Computed values

[PBEsol] TaPt9Ga2 [P4/mmm], Pb substituting for Ga, 1 in 8: substitution energy E_sub = 1.67 eV
[r2SCAN] LaZn3In [C2/m], Mg substituting for Zn (4-fold site), 1 in 18: substitution energy E_sub = 0.16 eV